r2SCAN gives the alpha-Li3N(10-10) surface (15.6 Å film) (remark: doubtful: it includes the strain energy of another functional's geometry) a surface energy γ of 0.6 J/m2. PBEsol predicts that neutral Sn_Si in Pt10PbSnSi2 (Pmmm) (28-atom cell) has a D(E) averaged from about 0.4 eV below to about 0.4 eV above EF of 0.212 states/eV per atom. HSE06 gives neutral v_Zn (site 2 of 3) in ordered Mg0.5Zn0.5O (Pm) (24-atom cell) a theoretical widest gap in the density of states around EF of 2.069 eV, a theoretical E_LUMO − E_HOMO of 0.652 eV, a net spin magnetization integrated over the cell of 2 μ_B and a maximum local spin moment of 0.527 μ_B. When Mg0.5Zn0.5O (alloy) is measured, the band gap is 4.5 eV (film). PBE predicts that Sc4Zr3O12 (R-3) has an atomic volume of 12 A^3/atom. LDA gives Mo3Se4 (R-3m) a D(E) averaged from about 0.2 eV below to about 0.2 eV above EF of 0.589 states/eV per atom. r2SCAN+rVV10 predicts that a 2D sheet of PdZrWS6 (Cm) (1 layer) has a D(E) averaged from about 0.2 eV below to about 0.2 eV above EF of 0.204 states/eV per atom. PBEsol predicts that a 2D sheet of GeSe has a conduction band minimum below the vacuum level of 3.4 eV. PBE predicts that a neutral Ge vacancy (site 5 of 7) in SiGe7 (Cm) (32-atom cell) has a D(E) averaged from about 0.4 eV below to about 0.4 eV above EF of 0.149 states/eV per atom. MACE-MPA-0 (machine-learned potential) predicts that ordered Mg0.25Cd0.75Cu2 (P-4m2) has an atomic volume of 15 A^3/atom. PBE+D3(BJ) gives the BeGeAs2(11-20) surface (R3m) (5.7 Å film) (remark: doubtful: it includes the strain energy of another functional's geometry) a surface energy γ of 1.0 J/m2. PBE predicts that a neutral C vacancy (next to 6 Ta) in ZrTa4C5 (C2/m) (30-atom cell) has an average nearest-neighbor outward relaxation at the defect site of 0.093 Å and a maximum host-atom displacement of 0.101 Å. LDA gives Pb substituting for Cu (site 2 of 2) in Cu2ZnSnS4 (I-4) (1 in 8) (remark: doubtful: it includes the strain energy of another functional's geometry) an energy of substitution of 1.6 eV. LDA gives a sheet of W3S5Se (Cm) (2 layers) (remark: doubtful) a conduction band minimum below the vacuum level of 3.9 eV. PBEsol gives Nb_Al in CsCl-type AlRu (25% Nb) a D(E) averaged from about 0.4 eV below to about 0.4 eV above EF of 0.529 states/eV per atom. PBEsol predicts that the alpha-Zr(0001) surface (P63/mmc) (10.2 Å film) has a vacuum work function of 4.3 eV. Experiment gives Zr (P63/mmc) a work function of 4 eV (polycrystal, preferred literature value). vdW-DF-cx gives the Y2Pd2Pb(100) surface (P4/mbm) (7.7 Å film) a theoretical bandgap energy of 0.0 eV. HSE06@PBE gives the alpha-PbF2(010) surface (5.8 Å film) a theoretical bandgap energy of 5.7 eV. In experiments on bulk PbF2 (CaF2 type, Fm-3m), the band gap is 5.0 eV (approximate). PET-OMat-S (machine-learned potential) predicts that neutral v_Si in pyrite-type SiAs2 (24-atom cell, As-rich) has an energy of formation of 1.7 eV. PET-OMat-S (machine-learned potential) predicts that ScTiN2 (P4/mmm) has an atomic volume of 10 A^3/atom. PBE predicts that MnCoCuAl (P4mm) (remark: not the ground state; without LO-TO splitting) has a maximum zone-center phonon frequency (no LO-TO splitting) of 326 1/cm. PET-OMAD-S (machine-learned potential) gives In3Sn2 (C2/m) (remark: doubtful: it relaxed to a cell whose proportions differ from the given one's by over 8%; without LO-TO splitting) a maximum zone-center phonon frequency (no LO-TO splitting) of 98 1/cm. PBE predicts that ordered Ge0.25Si0.75 (Fmm2) has an a of 3.913 Å, a b-axis length of 9.532 Å and a c lattice constant of 9.648 Å. PBE+rVV10L gives the wurtzite SiC(10-10) surface (10.7 Å film, hydrogen-capped) an ionisation energy of 5.0 eV. SevenNet-l3i5 (machine-learned potential) predicts that ordered AlP0.5Sb0.25As0.25 (Pm) has an energy of mixing ΔE_mix (reference states: Al2PAs and Al2PSb, both in space group R3m) of 16.55 meV atom⁻¹. PBE predicts that the (110) surface of half-Heusler TiNiSn (F-43m) (6.2 Å film) has a vacuum work function of 4.2 eV. PBEsol gives the TiMoN(110) surface (Imma) (4.5 Å film) a vacuum work function of 3.7 eV. r2SCAN+rVV10 predicts that ScAlO3 (R3c) has a directionally averaged hole effective mass (harmonic mean) of 1.099 m0, a Voigt–Reuss–Hill shear modulus of 111.0 GPa, a modulus of elasticity (Hill average) of 280.5 GPa, a highest phonon frequency at q = 0 for the cell used in the calculation of 727.0 1/cm, an energy of mixing ΔE_mix (reference states: Sc2O3 and Al2O3, both in space group R-3c) of 31.49 meV atom⁻¹ and a Poisson's ratio (Voigt–Reuss–Hill average) of 0.264. In experiments on ScAlO3 (perovskite, Pnma), the shear modulus is 140 GPa (isotropic aggregate value). PBE predicts that a neutral N vacancy in willemite-II Si3N4 (I-43d) (28-atom cell) has a net spin magnetization integrated over the cell of 1 μ_B and a maximum local spin moment of 0.266 μ_B. PBE gives the monoclinic WP2(100) surface (14.9 Å film) a vacuum work function of 4.6 eV. PBE gives ScInAl2O6 (P-3m1) a theoretical widest gap in the density of states around EF of 2.960 eV and a theoretical E_LUMO − E_HOMO of 2.960 eV. r2SCAN predicts that Sb_S in CsCNS (Pnma) (25% Sb) has an a of 8.139 Å, a b-axis length of 6.412 Å, a c lattice constant of 8.697 Å, an average nearest-neighbor distance at the doped site of 2.076 Å and a ΔV/V (per-atom volumes) of 6.221 %. PBEsol predicts that Rb2K2Al3GaH16 (C2/m) has a me* of 0.39 m0.